{"formula": "AsOCl (arsenic(III) oxychloride)", "sg": "P4/nmm", "xc": "HSE06+D3", "theoretical band gap [eV]": 2.7}
{"formula": "TeS2 (tellurium disulfide)", "sg": "R-3m", "xc": "M08-HX", "theoretical band gap [eV]": 2.8}
{"formula": "HfCoCuAl", "sg": "Pmm2", "xc": "PBEsol+DMFT", "theoretical band gap [eV]": 0.0}
{"formula": "LiInRuH6", "sg": "P312", "xc": "HSEsol+SOC", "theoretical band gap [eV]": 2.6}